{"compound": "SnVSe3S", "system": "2D sheet", "method": "PBE", "spin polarization near the Fermi level [%]": 36.92, "maximum local spin moment [μB]": 0.732}
{"compound": "Cu2NiPt", "space_group": "#8", "system": "(010) surface plane, 7.9 Å film", "method": "PBEsol", "remark": "doubtful", "spin polarization near the Fermi level [%]": -52.60}
{"compound": "Rh2FeMn", "space_group": "#225", "method": "PBEsol", "spin polarization near the Fermi level [%]": 1.84, "shear modulus (VRH average) [GPa]": 94.87, "isotropic Young's modulus in the Voigt–Reuss–Hill (VRH) scheme [GPa]": 245.8, "largest normal-mode wavenumber at the simulation cell's Brillouin-zone center [cm⁻¹]": 243.1, "Drude plasma energy ħω_p averaged over directions [eV]": 3.878, "directionally averaged resistivity–mean free path product [10⁻¹⁶ Ω m²]": 12.00}
{"compound": "B2 RuAl", "space_group": "#221", "system": "substitutional Mn impurity at the Ru site, 1 in 16", "method": "PBE", "spin polarization near the Fermi level [%]": 1.17}
{"compound": "PdRuGdSi2", "space_group": "#119", "system": "(100) surface plane, 8.2 Å film", "method": "PBE", "spin polarization near the Fermi level [%]": -4.54, "maximum local spin moment [μB]": 6.947}
{"compound": "fct iron platinum", "system": "(110) surface plane, 5.7 Å film", "method": "LDA (VWN)", "remark": "doubtful", "spin polarization near the Fermi level [%]": -44.71}
{"compound": "B2 TiCo", "system": "(110) surface plane, 10.5 Å film", "method": "PBE", "spin polarization near the Fermi level [%]": 26.48, "maximum local spin moment [μB]": 0.813}
{"compound": "B20-type manganese monogermanide", "system": "(001) surface plane, 7.0 Å film", "method": "PBEsol", "spin polarization near the Fermi level [%]": 1.02, "maximum local spin moment [μB]": 2.858}
{"compound": "TlAgTiMg", "system": "(110)-oriented film, about 10 Å thick, with Ga for the outermost Tl", "method": "r2SCAN", "spin polarization near the Fermi level [%]": 28.46, "maximum local spin moment [μB]": 1.145}
{"compound": "L12 FeNi3", "space_group": "#221", "system": "(111) surface plane, 4.1 Å film", "method": "PBE", "remark": "doubtful", "spin polarization near the Fermi level [%]": -72.44}
{"compound": "NiCo4Hf5", "space_group": "#123", "system": "substitutional Sc impurity at the Hf site (site 3 of 3), 20% Sc", "method": "RPBE", "spin polarization near the Fermi level [%]": 4.82}
{"compound": "potassium hexabromoosmate", "space_group": "#225", "system": "substitutional Se impurity at the Br site, 1 in 24", "method": "PBEsol", "spin polarization near the Fermi level [%]": -46.71, "net spin magnetic moment per cell [μB]": 4.99, "maximum local spin moment [μB]": 1.267}
{"compound": "SnVSe4", "space_group": "#12", "system": "2D sheet, 2 layers", "method": "r²SCAN+rVV10", "remark": "doubtful", "spin polarization near the Fermi level [%]": 64.32}
{"compound": "SnVSe2S2", "system": "2D sheet", "method": "PBE", "spin polarization near the Fermi level [%]": 45.75, "maximum local spin moment [μB]": 0.757}
{"compound": "BiCe2O2", "space_group": "#139", "method": "PBEsol", "spin polarization near the Fermi level [%]": 89.24, "maximum local spin moment [μB]": 0.536}
{"compound": "CoCuO4", "space_group": "Cmmm", "system": "(100) surface, 9.1 Å film", "method": "PBEsol", "remark": "doubtful", "spin polarization near the Fermi level [%]": -35.73}